The etch step (*N)2(*NH)Si(NH2) + HF(g) + NH3(g) → (*N)2SiF(NH2)···*NH2 + NH3(g) (HF adding across the Si-N back bond (to *NH), with NH3 as the proton's relay) on amorphous Si₃N₄ substrate covered with NH₂ at 4.3 per nm² and NH at 4.3 per nm² (at the Si that starts bonded to N at 1.71, N at 1.71, N at 1.81 and N at 1.85 Å, 1.16 nm² cell) was studied in r²SCAN+rVV10 (remark: this method missed its lab check on barriers; a higher saddle may lie on the way; a lower path may exist; its edge-sharing tetrahedra may be unusually reactive; one patch of a glass that a learned potential made; one site of one small amorphous model; other bonds change too; the saddle covers only a later part of the step; the surface is metastable, as it has a lower form), where its ΔE‡ relative to the adsorbed reactants equals 0.90 eV and its TS energy relative to isolated reactants equals -0.69 eV. Within rev-vdW-DF2//r²SCAN+rVV10, the etch step HF(g) → F (on 1 In) + H (on 1 P) (HF splitting its H-F bond, starting over In and P) on clean (110) facet of InP (1.47 nm² cell) (remark: not checked against measurements) is found to have a ΔE‡ relative to the adsorbed reactants of 0.21 eV, a TS energy relative to isolated reactants of -0.37 eV and a backward activation energy Ea,b of 0.30 eV. Within rev-vdW-DF2//r²SCAN+rVV10, the reaction Ga(CH3)3(g) + H* → Ga(CH3)2* + CH4(g) (exchange with a surface group; the two bonds swap partners) at a surface Ge atom next to Si on H-terminated Si(001)-(2×1) (2.36 nm² cell) (remark: not checked against measurements) is found to have a barrier height ΔE‡ referenced to the adsorbed reactant state of 0.80 eV, a TS energy relative to isolated reactants of 0.37 eV, a reverse barrier height measured from the adsorbed product state of 1.66 eV and a maximum rise in energy from any state to a later one on the full reaction and desorption profile of 0.80 eV. The reaction Si-H* + BEt3 → Si-BEt2* + C2H6 (ligand exchange on a hydrogen-ended surface) on Si(100)-(2×1) with a monolayer of hydrogen (one H on every dimerized Si) (1.18 nm² cell) was studied in HSE06-D3(BJ)//r²SCAN+rVV10 (remark: not checked against measurements), where its barrier height ΔE‡ referenced to the adsorbed reactant state equals 0.87 eV, its TS energy relative to isolated reactants equals 0.30 eV, its reverse barrier height measured from the adsorbed product state equals 0.92 eV and its maximum rise in energy from any state to a later one on the full reaction and desorption profile equals 0.87 eV. Within RPBE//r²SCAN+rVV10, the ligand transfer O* + NbCl5 → O-NbCl4* + Cl*, which hands Cl to a top Mg atom (originally bonded to 5 O) on clean MgO(100) slab (1.41 nm² cell) (remark: not checked against measurements; a higher saddle may lie on the way; the ligand ends on another atom; the saddle may be that of another motion) is found to have an intrinsic barrier from the adsorbed state of 1.13 eV, a transition state energy with respect to the separated reactants of 0.12 eV and an activation barrier in the reverse direction of 0.03 eV. The etch step Br2(g) → Br (on 1 Ge) + Br (on 1 O) (Br2 breaking its Br-Br bond) on bare (110) surface of rutile GeO₂ (1.07 nm² cell) was studied in HSE06-D3(BJ)//r²SCAN+rVV10 (remark: not checked against measurements; may be too low, as electrons may enter the slab's coarsely sampled conduction band; sensitive to the slab's thickness), where its ΔE‡ relative to the adsorbed reactants equals 1.24 eV, its TS energy relative to isolated reactants equals 0.50 eV, its backward activation energy Ea,b equals 1.01 eV and its Ea,overall (largest value of later-state energy minus earlier-state energy) equals 1.24 eV. Within r²SCAN+rVV10, the reaction OH* + H* → H2O(g) (recombinative desorption) at two neighbouring top atoms (Al-OH and Al-H) on H/AlN(0001), with the reaction site excluded from the H coverage (H on three top atoms in four, 1.00 nm² cell) (remark: this method missed its lab check on barriers; a higher saddle may lie on the way) is found to have a barrier height of 2.25 eV, a reverse reaction barrier relative to the adsorbed product state of 0.22 eV and a maximum uphill energy along the full pathway through desorption, from any state to any later one of 4.02 eV. The reaction Cl* + H* → HCl(g) (recombinative desorption) at facing atoms of two dimer rows (Ge-Cl and Sn-H) on otherwise uncovered germanium (001) surface with 2×1 periodicity (2.56 nm² cell) was studied in HSE06-D3(BJ)//r²SCAN+rVV10 (remark: r2SCAN+rVV10 missed its lab check on barriers), where its barrier height equals 1.12 eV, its reverse reaction barrier relative to the adsorbed product state equals 0.32 eV and its maximum uphill energy along the full pathway through desorption, from any state to any later one equals 1.18 eV. Within RPBE//r²SCAN+rVV10, the reaction CCTBA → CO* + C11H10Co2O5* (dissociative adsorption) on unpassivated monoclinic HfO₂(1̄11) surface (1.31 nm² cell) (remark: r2SCAN+rVV10 missed its lab check on barriers; a higher saddle may lie on the way; a lower path may exist; a more strongly bound state lies off this path) is found to have a forward reaction barrier from the adsorbed state of 3.32 eV and an overall kinetic barrier (largest cumulative energy climb between any state and a later one) of 3.97 eV. The reaction O-H* + (O)2SiHCl* → (O)3SiH* + HCl (later ligand exchange; following O-H* + SiHCl3 → O-SiHCl2* + HCl and then O-H* + O-SiHCl2* → (O)2SiHCl* + HCl; the grafted Si is bonded to two O of the surface) on hydroxylated α-Al2O3(0001), with 15.3 bridging OH per nm² (1.37 nm² cell) was studied in RPBE//r²SCAN+rVV10 (remark: r2SCAN+rVV10 missed its lab check on barriers; the saddle covers only part of the step), where its forward barrier, highest climb from a minimum to a saddle point equals 0.73 eV and its maximum uphill energy along the full pathway through desorption, from any state to any later one equals 0.73 eV. The reaction O-H* + O-SnMe(NMe2)2* → (O)2SnMe(NMe2)* + HNMe2 (later ligand exchange; following O-H* + SnMe(NMe2)3 → O-SnMe(NMe2)2* + HNMe2; the grafted Sn is bonded to one O of the surface) on SiO₂ (amorphous, OH coverage 4.1 nm⁻²) (1.45 nm² cell) was studied in HSE06-D3(BJ)//r²SCAN+rVV10 (remark: r2SCAN+rVV10 missed its lab check on barriers; a higher saddle may lie on the way; one patch of a glass that a learned potential made), where its activation energy Ea equals 0.50 eV, its reverse barrier height measured from the adsorbed product state equals 0.82 eV and its maximum rise in energy from any state to a later one on the full reaction and desorption profile equals 0.95 eV. Within RPBE//r²SCAN+rVV10, the reaction SiCl3CH3(g) → SiCl2CH3* + Cl* (dissociative adsorption) at the two atoms of one dimer (bare Si and bare Si) on 3C-SiC(001) (2×1), H-covered apart from the site (1.52 nm² cell) (remark: r2SCAN+rVV10 missed its lab check on barriers) is found to have a forward reaction barrier from the adsorbed state of 0.28 eV, an ETS relative to separated reactants of 0.60 eV, a ΔE‡_rev of 1.96 eV and an overall kinetic barrier (largest cumulative energy climb between any state and a later one) of 0.60 eV. Within rev-vdW-DF2//r²SCAN+rVV10, the etch step (*NH)2(*O)Si(OH) + H2O(g) → (*NH)2Si(OH)2 + *OH (H2O breaking the Si-O back bond) on a-Si₂N₂O slab carrying 1.7 NH₂, 3.4 OH and 3.4 NH per nm² of surface (at the Si that starts bonded to O at 1.62, O at 1.66, N at 1.70 and N at 1.73 Å, whose 1.66 Å bond breaks, 1.18 nm² cell) (remark: r2SCAN+rVV10 missed its lab check on barriers; a lower path may exist; its edge-sharing tetrahedra may be unusually reactive; one patch of a glass that a learned potential made; one site of one small amorphous model; the surface is metastable, as it has a lower form) is found to have a ΔE‡ relative to the adsorbed reactants of 2.11 eV, a TS energy relative to isolated reactants of 1.42 eV and a backward activation energy Ea,b of 1.86 eV. Within HSE06-D3(BJ)//r²SCAN+rVV10, the reaction Bi(CH3)3(g) → Bi(CH3)2* + CH3* (dissociative adsorption; Bi(CH3)2 goes to the As atom and CH3 to the In atom) at two bonded surface atoms (bare In and bare As) on clean InAs (110) (1.57 nm² cell) (remark: r2SCAN+rVV10 missed its lab check on barriers; a higher saddle may lie on the way; a lower path may exist) is found to have a forward reaction barrier from the adsorbed state of 1.48 eV, an ETS relative to separated reactants of 0.38 eV, a ΔE‡_rev of 1.93 eV and an overall kinetic barrier (largest cumulative energy climb between any state and a later one) of 1.48 eV. Within r²SCAN+rVV10, the ligand transfer F* + Zn(C2H5)2 → C2H5* + ZnF(C2H5), which hands C2H5 to a top Zr atom (originally bonded to 6 F) on (1̄11) surface of β-ZrF₄ (1.80 nm² cell) (remark: this method missed its lab check on barriers; a lower path may exist) is found to have an intrinsic barrier from the adsorbed state of 0.34 eV, a transition state energy with respect to the separated reactants of -0.30 eV and an activation energy of the reverse reaction, measured from the adsorbed products of 0.12 eV. Within r²SCAN+rVV10, the ligand transfer O* + PF5 → O-PF4* + F*, which hands F to a top Sn atom (originally bonded to 5 O) on bare (110) surface of rutile SnO₂ (1.29 nm² cell) (remark: not checked against measurements; sensitive to the slab's thickness; the saddle may be that of another motion) is found to have an intrinsic barrier from the adsorbed state of 0.04 eV, a transition state energy with respect to the separated reactants of -1.79 eV, an activation barrier in the reverse direction of 0.03 eV and an overall barrier height, max(Ej − Ei) for state j after state i of 0.04 eV. The reaction WF6 → WF5* + F* (dissociative adsorption) on unpassivated GaN(101̄0) surface (0.99 nm² cell) was studied in ωB97M-V//r²SCAN+rVV10 (remark: r2SCAN+rVV10 missed its lab check on barriers; a higher saddle may lie on the way; the saddle covers only a later part of the step), where its forward reaction barrier from the adsorbed state equals 0.18 eV and its ETS relative to separated reactants equals -2.46 eV. Within r²SCAN+rVV10, the etch step *TiF + HF(g) → *TiF-F + H (on 1 O) (HF splitting its H-F bond) on fluorinated anatase TiO₂(001) (F_term = 4.7 nm⁻²) (1.28 nm² cell) (remark: not checked against measurements; a higher saddle may lie on the way; the saddle covers only a later part of the step) is found to have an intrinsic barrier from the adsorbed state of 0.36 eV, a transition state energy with respect to the separated reactants of -0.30 eV and an overall barrier height, max(Ej − Ei) for state j after state i of 0.36 eV. The etch step Br2(g) → Br (on a further Ge and a further Ge) + Br (on a further H), with the surface's Ge-Ge and Ge-H parted, which frees HBr (the first reaction of Br2 near the Ge-Ge back bond of (*Ge)(*GeH)2GeH) on H/Ge(110) at a coverage of one H on every top-layer Ge atom (1.36 nm² cell) was studied in r²SCAN+rVV10 (remark: this method missed its lab check on barriers; another bond may react more easily), where its ΔE‡ relative to the adsorbed reactants equals 0.70 eV, its TS energy relative to isolated reactants equals 0.33 eV and its backward activation energy Ea,b equals 0.79 eV. The reaction O-H* + BCl3 → O-BCl2* + HCl (first ligand exchange) on wurtzite ZnO(101̄0) surface, hydroxylated to 3.0 terminal OH nm⁻² and 3.0 bridging OH nm⁻², with 3.0 H₂O nm⁻² (1.34 nm² cell) was studied in ωB97M-V//r²SCAN+rVV10 (remark: r2SCAN+rVV10 missed its lab check on barriers; other bonds change too; the products lie above the transition state; the saddle covers only part of the step), where its forward reaction barrier from the adsorbed state equals 0.45 eV and its ETS relative to separated reactants equals -1.51 eV. The ligand transfer F* + TiCl4 → Cl* + TiFCl3, which hands Cl to a top Ca atom (originally bonded to 7 F) on CaF2(111) (1.52 nm² cell) was studied in r²SCAN+rVV10 (remark: this method missed its lab check on barriers; a higher saddle may lie on the way), where its intrinsic barrier from the adsorbed state equals 0.59 eV, its transition state energy with respect to the separated reactants equals -0.56 eV and its activation energy of the reverse reaction, measured from the adsorbed products equals 0.99 eV. Within HSE06-D3(BJ)//r²SCAN+rVV10, the reaction GaCl3(g) → GaCl2* + Cl* (dissociative adsorption; GaCl2 goes to the Ga atom and Cl to the As atom) at two top atoms that face each other across a trough (bare Ga and bare As) on clean GaAs (110) (1.35 nm² cell) (remark: r2SCAN+rVV10 missed its lab check on barriers; a higher saddle may lie on the way) is found to have a forward reaction barrier from the adsorbed state of 2.62 eV, an ETS relative to separated reactants of 0.13 eV and a ΔE‡_rev of 0.95 eV. Within r²SCAN+rVV10, the ligand transfer F* + GeCl4 → Cl* + GeFCl3, which hands Cl to a top Ga atom (originally bonded to 5 F) on GaF₃(011̄2) slab at its fivefold-coordinated site (2.01 nm² cell) (remark: this method missed its lab check on barriers) is found to have an intrinsic barrier from the adsorbed state of 0.17 eV, a transition state energy with respect to the separated reactants of -0.64 eV and an activation energy of the reverse reaction, measured from the adsorbed products of 0.19 eV. The reaction O-H* + Zr(MeCp)2Me(OMe) → O-Zr(MeCp)2(OMe)* + CH4 (first ligand exchange) on hydroxylated monoclinic ZrO₂(1̄11), with 4.5 bridging OH per nm² (1.33 nm² cell) was studied in RPBE//r²SCAN+rVV10 (remark: r2SCAN+rVV10 missed its lab check on barriers), where its barrier height ΔE‡ referenced to the adsorbed reactant state equals 0.66 eV, its TS energy relative to isolated reactants equals 1.68 eV, its reverse barrier height measured from the adsorbed product state equals 2.12 eV and its maximum rise in energy from any state to a later one on the full reaction and desorption profile equals 1.68 eV.